Simulation summary

Formula & Symmetry & System & Functional & Remark & Indium-115 isotropic HFC constant [MHz] & Anisotropic ¹¹⁵In hyperfine interaction constant b (A∥ = a + 2b) [MHz] \\
\hline
bixbyite In$_{2}$O$_{3}$ & Ia$\bar{3}$ & Pd dopant on an In site (PdIn), charge 0, spin 1/2, on the In site with 6 O at a mean 2.18 Å, about Ci symmetry, nucleus: In with 6 O at 2.12 to 2.23 Å, 3.81 Å from the atom with the most spin, mean of 2 alike & DD-PBE0 on HSE06 geometries & the isotropic part lacks core polarization & 7.59 & 0.41 \\
cubic InP & F$\bar{4}$3m & N-vacancy pair (NP–VIn), charge -2, spin 1/2, about Cs symmetry, nucleus: In with 4 P at 2.55 to 2.58 Å, 2.55 Å from the atom with the most spin & HSE06 & the isotropic part lacks core polarization & -99.9 & -1.80 \\